DFT results

Au_{Ge} in germanium (at the measured lattice, charge -2, spin 1/2, about Cs symmetry, nucleus: Ge with 4 Ge at 2.45 to 2.46 Å, 7.94 Å from the atom with the most spin, mean of 2 alike) was studied in PBEsol on HSE06 geometries (remark: not a gapped ground state in this method; sensitive to the k-mesh; the isotropic part lacks core polarization), where its isotropic ⁷³Ge hyperfine coupling a equals -5.70 MHz and its axial ⁷³Ge hyperfine coupling b (A∥ = a + 2b) equals -0.99 MHz. The (N_{O}–Vac_{O}) defect complex in rutile germanium dioxide (charge 0, spin 1/2, about C2v symmetry, nucleus: Ge with 1 N at 1.88 Å and 5 O at 1.90 to 1.98 Å, 6.25 Å from the atom with the most spin) was studied in PBEsol on HSE06 geometries (remark: this charge is never the stable one; the isotropic part lacks core polarization), where its isotropic ⁷³Ge hyperfine coupling a equals -66.7 MHz and its axial ⁷³Ge hyperfine coupling b (A∥ = a + 2b) equals -1.23 MHz.